With DFT-r2SCAN, we obtain for ZrSb (space group P6_3/mmc, No. 194) a magnetic moment of 0.0 μ_B/atom.